DFT results

DFT (r2SCAN) gives Sc5Sn2Sb2 (Cmce) a C11 of 146 GPa, a C12 of 45.6 GPa, a C13 of 43.6 GPa, a C22 of 141 GPa, a C23 of 30.3 GPa and a C33 of 139 GPa. DFT (r2SCAN) predicts that LaPtF7 (P2_1/c) has a C44 of 44.5 GPa, a C55 of 36.4 GPa, a C66 of 28.3 GPa, a C15 of 20.4 GPa, a C25 of -11.4 GPa and a C35 of 3.4 GPa. DFT (r2SCAN) predicts that BaRhIrB2 (I-4m2) has a C11 of 264 GPa, a C12 of 99.2 GPa, a C13 of 37.5 GPa, a C33 of 132 GPa, a C44 of 29.7 GPa and a C66 of 136 GPa. DFT (r2SCAN) gives AgCu2MnS4 (I-42m) a C11 of 87.9 GPa, a C12 of 68.1 GPa, a C13 of 65.0 GPa, a C33 of 78.0 GPa, a C44 of 18.3 GPa and a C66 of 24.2 GPa. DFT (r2SCAN) gives MnRh6Zn5 (Cmmm) a C44 of 117 GPa, a C55 of 116 GPa and a C66 of 52.0 GPa. DFT (r2SCAN) gives Pr2Cu2Cd (C2/m) a C44 of 19.2 GPa, a C55 of 26.0 GPa, a C66 of 25.9 GPa, a C15 of -0.7 GPa, a C25 of -0.3 GPa and a C35 of 0.1 GPa. DFT (r2SCAN) gives Co2TiIn (Fm-3m) a C11 of 242 GPa, a C12 of 103 GPa and a C44 of 107 GPa. DFT (r2SCAN) gives delafossite CuRhO2 (R-3m) a C11 of 239 GPa, a C12 of 109 GPa, a C13 of 159 GPa, a C33 of 427 GPa, a C44 of 27.1 GPa and a C14 of -6.8 GPa. r2SCAN+rVV10 gives C12H8BrCuN2 (P-1) a C44 of 4.5 GPa, a C55 of 10.9 GPa, a C66 of 6.3 GPa, a C14 of -1.6 GPa, a C15 of -5.3 GPa and a C16 of 2.8 GPa. DFT (r2SCAN) gives TmAl (Pbcm) a C11 of 150 GPa, a C12 of 40.3 GPa, a C13 of 26.7 GPa, a C22 of 151 GPa, a C23 of 37.9 GPa and a C33 of 139 GPa. r2SCAN+rVV10 predicts that La4SbAsSe2 (P2/m) has a C11 of 116 GPa, a C12 of 35.9 GPa, a C13 of 52.4 GPa, a C22 of 119 GPa, a C23 of 53.5 GPa and a C33 of 102 GPa. DFT (r2SCAN) predicts that Sc2Pd2In (P4/mbm) has a C11 of 168 GPa, a C12 of 87.6 GPa, a C13 of 81.9 GPa, a C33 of 142 GPa, a C44 of 43.1 GPa and a C66 of 43.7 GPa. r2SCAN+U predicts that In2CrF6 (P-1) has a C24 of 0.4 GPa, a C25 of 3.9 GPa, a C26 of -6.3 GPa, a C34 of 4.2 GPa, a C35 of -4.3 GPa and a C36 of 7.9 GPa. r2SCAN+rVV10 gives Ca4LaY3Se8 (R-3m) a C11 of 121 GPa, a C12 of 33.1 GPa, a C13 of 48.6 GPa, a C33 of 104 GPa, a C44 of 57.9 GPa and a C14 of -21.9 GPa. DFT (r2SCAN) predicts that Zr2TiC3 (P-3m1) has a C11 of 464 GPa, a C12 of 121 GPa, a C13 of 126 GPa, a C33 of 460 GPa, a C44 of 176 GPa and a C14 of 3.8 GPa. r2SCAN+U predicts that WSi2O6 (C2/c) (remark: elastically unstable) has a C46 of 28.8 GPa. DFT (r2SCAN) gives GdRhZn (Pnma) a C44 of 47.0 GPa, a C55 of 29.9 GPa and a C66 of 30.2 GPa. DFT (r2SCAN) predicts that PdAg (C2/m) has a C44 of 60.0 GPa, a C55 of 49.7 GPa, a C66 of 36.1 GPa, a C15 of 9.8 GPa, a C25 of 14.7 GPa and a C35 of -23.9 GPa. DFT (r2SCAN) gives Ba4Pt2Ga3 (C2/m) a C11 of 45.2 GPa, a C12 of 30.8 GPa, a C13 of 20.8 GPa, a C22 of 65.4 GPa, a C23 of 22.6 GPa and a C33 of 50.8 GPa. DFT (r2SCAN) gives Ir2ZrSn (P6_3/mmc) a C11 of 309 GPa, a C12 of 190 GPa, a C13 of 142 GPa, a C33 of 271 GPa and a C44 of 63.0 GPa. DFT (r2SCAN) predicts that MgAuAl (Pnma) has a C11 of 114 GPa, a C12 of 75.2 GPa, a C13 of 66.6 GPa, a C22 of 126 GPa, a C23 of 92.8 GPa and a C33 of 148 GPa. DFT (r2SCAN) predicts that Ta3SiN4 (Pm-3m) has a C11 of 607 GPa, a C12 of 139 GPa and a C44 of 37.5 GPa. DFT (r2SCAN) predicts that TlCu2O2(SeO4)2 (C2/m) has a C44 of 19.4 GPa, a C55 of 14.7 GPa, a C66 of 18.3 GPa, a C15 of 8.0 GPa, a C25 of 2.8 GPa and a C35 of 2.3 GPa. DFT (r2SCAN) predicts that Ca2AlSn2 (C2/m) has a C44 of 19.3 GPa, a C55 of 26.4 GPa, a C66 of 14.2 GPa, a C15 of -1.4 GPa, a C25 of 3.4 GPa and a C35 of -1.3 GPa.